Calculated properties

When triclinic C$_{12}$H$_{16}$N$_{2}$O$_{5}$ (P$\bar{1}$, No. 2) is calculated with r²SCAN+rVV10 shifted to the HSE06 gap, the refractive index at 589 nm (at 53° from b) is 1.49, the refractive index at 589 nm (at 35° from a) is 1.76 and the refractive index at 589 nm (at 42° from b) is 1.79.
When Na2LiUSe4 (Fmmm) is calculated with r²SCAN shifted to the HSE06 gap, the refractive index at 589 nm (along a) is 2.81, the refractive index at 589 nm (along b) is 2.92 and the refractive index at 589 nm (along c) is 3.04.
We ran r²SCAN shifted to the HSE06 gap on monoclinic CaAlSiO$_{4}$F (C2/c, No. 15) and found that its refractive index at 589 nm (at 24° from c) is 1.64, its refractive index at 589 nm (at 48° from a) is 1.65 and its refractive index at 589 nm (along b) is 1.66.
We ran r²SCAN+U shifted to the HSE06 gap on monoclinic Na$_{3}$TiV$_{3}$O$_{8}$ (C2/m, No. 12) and found that its refractive index at 589 nm (nearly perpendicular to the ab plane) is 1.86, its refractive index at 589 nm (at 9° from a) is 2.09 and its refractive index at 589 nm (along b) is 2.32.